First-principles data

MACE-MPA-0 (machine-learned potential) run on Li2HgSiSSe3 (Cm) finished: bulk elastic modulus = 32 GPa
SevenNet-l3i5 (machine-learned potential) run on Sc6Co2Ru3 (Immm) finished: bulk elastic modulus = 99 GPa
PET-MAD-S 1.6 (machine-learned potential) run on TaIr3Al2 (P4/mmm), under 5 GPa finished: bulk elastic modulus = 240 GPa
MACE-MPA-0 (machine-learned potential) run on MoMnFeGa (P-43m) finished: bulk elastic modulus = 207 GPa